First-principles data

(100) GaAl$_2$Sb$_2$As surface in Imm2, film 4.3 angstroms in thickness by PBE+D3 (remark: doubtful: it includes the strain energy of another functional's geometry) -> surface energy per unit area 0.6 J m-2
(110) MoB surface in I4$_1$/amd, film 6.6 angstroms in thickness by GGA-PBEsol -> avg. NN distance r$_{NN}$ 1.999 angstrom, slab thickness between the outermost nuclei 5.348 angstrom, shortest nearest-neighbor distance 1.763 angstrom
CaHfO2Te in I4mm, (100) surface, 7.6 Å film by HSEsol -> E$_{vac}$ − E$_{CBM}$ 1.7 eV
HfTi$_2$N$_3$ in P-3m1 by GGA-PBEsol -> DOS within ~0.4 eV of E$_F$ 0.364 states/eV per atom
antifluorite K$_2$O, neutral V$_\text{K}$ defect, K-rich environment, 48 atoms per supercell by SevenNet-l3i5 (machine-learned potential) -> formation enthalpy 0.8 eV
(11-20) LuCuNI surface in P3m1, film 3.7 angstroms in thickness by PBE+D3(BJ)+U (remark: doubtful: it includes the strain energy of another functional's geometry) -> surface energy per unit area 0.8 J m-2
PtNiGe in I-4m2, (100) surface, 7.7 Å film by GGA-PBE -> DOS within ~0.2 eV of E$_F$ 0.731 states/eV per atom
AlB4Sb5 in Cm, S substituting for Sb (site 2 of 5), 1 in 15 by GGA-PBE -> DOS within ~0.4 eV of E$_F$ 0.161 states/eV per atom
CsKNaAlH$_6$ in F-43m by GGA-PBE (remark: doubtful: it includes the strain energy of another functional's geometry) -> energy relative to the composition-weighted average of Cs$_2$NaAlH$_6$ and K$_2$NaAlH$_6$ in their Fm-3m forms 9.367 meV/atom
Cd2ZnSTe2 in P3m1 by PET-MAD-S 1.6 (machine-learned potential) -> E$_f$ -0.6 eV/atom
CrTi$_2$ZrN$_4$ in P1, Ru$_\text{Ti}$ defect (site 2 of 2), substitution level 1/8 by GGA-PBEsol -> a-axis length 3.055 angstrom, b 5.096 angstrom, lattice parameter c 5.315 angstrom, average distance from the dopant site to its 6 nearest neighbors 2.141 angstrom, change in average atomic volume 0.024 %
NaYAgIn, (110) thin film, thickness ≈ 8 Å, Cd substituted for the outermost In by GGA-PBE -> avg. NN distance r$_{NN}$ 3.090 angstrom, height difference Δz between the highest and lowest atoms 5.605 angstrom, nearest-neighbor distance between a substituted site and the rest of the film 3.165 angstrom
Si4C3Ge in P-4m2, neutral F interstitial, 32-atom cell by r²SCAN -> maximum change in position of a host atom 1.416 angstrom
ZnHgIn$_4$S$_8$ in F-43m by GGA-PBE -> ρ 5.028 g/cc, avg. NN distance r$_{NN}$ 2.538 angstrom, a-axis length 10.90 angstrom, average bond length from Zn to its 4 closest atoms 2.452 angstrom, average bond length from Hg to its 4 closest atoms 2.553 angstrom
Mg$_4$ZnO$_5$ in R-3m by GGA-PBE -> V/N 10 A^3/atom
YSc$_4$N$_5$ in Immm, neutral V$_\text{N}$ defect (site 2 of 3), 30-atom supercell, elemental reference states by GGA-PBE -> formation enthalpy 3.2 eV